DFT results

| compound | space group | case | functional | remark | result | expt. |
|---|---|---|---|---|---|---|
| NbWIr6 | P-6m2 | 1 + 1 superlattice | LDA | - | calculated band gap 0.00 eV | - |
| La-Ag-Pb compound LaAg2Pb2 | I4/mmm | - | r²SCAN | - | density 9.620 g/cm³; mean distance to the nearest neighbour 2.987 Å; lattice constant a 4.608 Å; lattice constant c 12.50 Å; mean distance from Pb to its 5 nearest neighbours 2.858 Å | - |
| full-Heusler MnCo2Ge | - | - | PBEsol | - | density of states within about 0.4 eV of the Fermi level 0.405 states/eV per atom; spin polarisation near the Fermi level 60.54 %; largest spin moment on one atom 2.995 μB; magnetocrystalline anisotropy (positive for an easy axis) 0.000 meV/atom; magnetocrystalline anisotropy per volume (positive for an easy axis) 0.000 MJ/m³; orbital moment of the most magnetic element 0.016 μB | ordered moment 3.6 μB (L21, for Mn) |
| Hf2Zr2CuZnGa2 | R-3m | 2 + 2 superlattice | optB88-vdW | - | calculated band gap 0.00 eV | - |
| Ti2Ge (titanium germanide) | I4/mcm | - | PBEsol | doubtful: the average over energy may be far from the value at the Fermi level itself, and can even change the other way | density of states within about 0.4 eV of the Fermi level 0.661 states/eV per atom | - |
| Nb2CoIrSi2 | P-4m2 | 1 + 1 superlattice | LDA | - | bulk modulus 222 GPa | - |
| Ca2SiGeO6 | R-3m | 2 + 2 superlattice | DD-r2SCANH | - | calculated band gap 5.44 eV | - |
| Nb-Fe-Ni compound NbFeNi2 | P4/mmm | - | PBEsol | - | volume 11.8 Å³ per atom | - |